{"compound": "Cu atom inserted into amorphous W64B20N16", "system": "starting positions at the largest voids, after relaxation, mean over sites", "method": "r2SCAN", "remark": "a learned potential made the glass", "electrons lost by Cu at its resting site (Bader analysis) [e]": 0.01, "volume assigned to copper at rest by Bader partitioning of the charge density [Å3]": 10.7, "magnetic moment of Cu at rest (not at a saddle point) [μ_B]": 0.0, "minimum interatomic distance to Cu at its resting site [Å]": 2.03}
{"compound": "single Cu adatom on a free-standing h-BN monolayer containing a single N vacancy", "system": "as adsorbed, bottom-side approach", "method": "r2SCAN+rVV10", "Q_B(Cu) [e]": -0.09, "atomic moment of copper by Hirshfeld analysis [μ_B]": 0.00, "M_tot [μ_B]": 0, "closest Cu–B distance [Å]": 1.95}
{"compound": "single copper atom on free-standing graphene with a four-atom vacancy centred on one C with its three neighbours, its 6 edge atoms each bonded to one H", "system": "adsorbed state, relaxed", "method": "r2SCAN+rVV10", "Q_B(Cu) [e]": 0.50, "atomic moment of copper by Hirshfeld analysis [μ_B]": 0.04, "M_tot [μ_B]": 1, "closest Cu–C distance [Å]": 1.98}
{"compound": "adsorbate-free Cu(111)", "system": "surface Cu atom (bonded to 9 Cu, and to Co of the adsorbate; level with the adsorbate-free surface's top heavy atom) beside intact adsorbed CoCp(CO)2, at a coverage of 1.14/nm²", "method": "r2SCAN on r2SCAN+rVV10 geometries", "Bader charge on Cu in the ground state [e]": -0.01, "Bader charge of Cu with the core hole (hole charge included) [e]": 0.50}
{"compound": "orthorhombic dimolybdenum carbide (Mo2C)", "space_group": "#60", "system": "vacancy-mediated migration of copper, substituting for Mo, with an Mo vacancy partner, cell setting a < c < b", "method": "r2SCAN", "net atomic charge of Cu from Bader analysis, lowest-energy state [e]": 0.38, "magnetic moment of the copper atom in the minimum-energy configuration [μ_B]": 0.0, "ΔV_rel (ground state) [Å3]": -6.5, "closest Cu-C contact in the lowest-energy structure [Å]": 2.02}
{"compound": "added copper atom in amorphous SiO2 with OH/Si = 1/6", "system": "charge state 0, ground-state site in each structural model, averaged over models", "method": "r2SCAN", "remark": "the glass is a bond-switching model", "Q_B(Cu) [e]": 0.91, "M_tot [μ_B]": 1}
{"compound": "cubic iridium (Ir)", "space_group": "#225", "system": "vacancy-mediated migration of copper, substituting for Ir, as a complex with a vacant Ir site", "method": "r2SCAN", "net atomic charge of Cu from Bader analysis, lowest-energy state [e]": 0.38, "magnetic moment of the copper atom in the minimum-energy configuration [μ_B]": 0.0, "ΔV_rel (ground state) [Å3]": -7.2, "closest Cu-Ir contact in the lowest-energy structure [Å]": 2.71}
{"compound": "isolated Cu adatom on free-standing 1H-phase monolayer MoS2 with one S vacancy in the top surface, strained biaxially by +4% (tensile)", "system": "as adsorbed, bottom-side approach", "method": "r2SCAN+rVV10", "Q_B(Cu) [e]": 0.58, "atomic moment of copper by Hirshfeld analysis [μ_B]": 0.02, "M_tot [μ_B]": 1, "closest Cu–S distance [Å]": 2.24, "closest Cu–Mo distance [Å]": 2.60}
{"compound": "Cu atom inserted into amorphous Ta40W35Si25", "system": "starting positions at the largest voids, after relaxation, mean over sites", "method": "r2SCAN", "remark": "a learned potential made the glass", "Bader charge of Cu at the transition state of the easiest hop [e]": -0.68, "V_Bader(Cu) at the lowest-barrier saddle point [Å3]": 13.6, "magnetic moment on Cu at the transition state for the lowest-energy-barrier hop [μ_B]": 0.0, "closest-atom distance from Cu at the transition state of the lowest-barrier diffusion hop [Å]": 2.26}
{"compound": "an extra Cu atom in phosphosilicate glass with one P to eight Si", "system": "charge +1, mean over cells' lowest sites", "method": "r2SCAN", "remark": "the glass is a bond-switching model", "Q_B(Cu) [e]": 0.76, "M_tot [μ_B]": 0}
{"compound": "an extra Cu atom in amorphous La2Si2O7", "system": "charge 0, mean over cells", "method": "r2SCAN", "remark": "a learned potential made the glass", "Q_Bader(Cu) at the saddle point of the migration path [e]": 0.21, "net spin moment at the migration saddle point [μ_B]": 1, "shortest interatomic distance to Cu at the migration transition state [Å]": 1.98, "strain energy of the amorphous host at the migration saddle point [eV]": 1.16}
{"compound": "Cu atom inserted into amorphous Zr2Al2O7", "system": "charge state +1, averaged over cells", "method": "r2SCAN", "remark": "a learned potential made the glass", "Q_Bader(Cu) at the saddle point of the migration path [e]": 0.61, "net spin moment at the migration saddle point [μ_B]": 0, "shortest interatomic distance to Cu at the migration transition state [Å]": 1.90, "strain energy of the amorphous host at the migration saddle point [eV]": 0.82}
{"compound": "trigonal divanadium nitride (V2N)", "space_group": "#162", "system": "copper interstitial defect", "method": "r2SCAN", "net Bader charge of copper [e]": -1.11, "Cu site moment, m(Cu) [μ_B]": 0.0, "defect relaxation volume [Å3]": 15.3, "nearest Cu–V separation [Å]": 2.16}
{"compound": "Cu atom inserted into amorphous GeSe", "system": "charge state 0, ground-state site in each structural model, averaged over models", "method": "r2SCAN", "remark": "a learned potential made the glass; charge or spin leaves the guest in some cells; an electronic state is unsure", "Q_B(Cu) [e]": 0.32, "M_tot [μ_B]": 1}
{"compound": "single copper adatom on suspended monolayer PtSe2 (1T polytype) without defects", "system": "adsorbed state, relaxed", "method": "r2SCAN+rVV10", "Q_B(Cu) [e]": 0.41, "closest Cu–Se distance [Å]": 2.39}
{"compound": "hexagonal molybdenum monocarbide (MoC)", "space_group": "#187", "system": "vacancy-mediated migration of copper, substituting for C, as a complex with a vacant C site", "method": "r2SCAN", "net atomic charge of Cu from Bader analysis, lowest-energy state [e]": -0.45, "magnetic moment of the copper atom in the minimum-energy configuration [μ_B]": 0.0, "ΔV_rel (ground state) [Å3]": 8.4, "closest Cu-Mo contact in the lowest-energy structure [Å]": 2.31, "closest Cu-C contact in the lowest-energy structure [Å]": 2.81}